Calculated properties

Formula  Symmetry  Method  Wavelength (dip in reflectance) [nm]  Reflectance (dip in reflectance) [%]
Gd2CBr  P63/mmc  r²SCAN  540  22
Cd2PdNd  Cmcm  r²SCAN  670  50
SnPd  P63/mmc  r²SCAN  720  58
Y3RhPt2Zn2In  Amm2  r²SCAN  530  41
Pt2Pd6Zr  P42/mnm  r²SCAN  480  54
NiMg2Ba  Cmcm  r²SCAN  600  57
La3Ge5  P-62c  r²SCAN  390  43
ZrNiRhZn  I-4m2  r²SCAN  520  48
CsCl-type AlDy  -  r²SCAN  450  58
AlGaPdRh  P4mm  r²SCAN  450  35
ZnNiY4  F-43m  r²SCAN  690  53
Zn3Pt2Sc3  P-62m  r²SCAN  620  55
Al3Zn3Nb  R-3m  r²SCAN  670  39
Sn2IrRuMg4  P-6m2  r²SCAN  430  33
Sr2GaSnBi  Pmmn  r²SCAN+rVV10  470  36
BiSr2S4  Pbam  r²SCAN+rVV10  620  12